First-principles data

WF6 adsorbed on the bare (0001) facet of Ru, coverage 0.99 per nm², intact
functional: rev-vdW-DF2
shortest bond from adsorbate W to surface Ru: 2.44 Å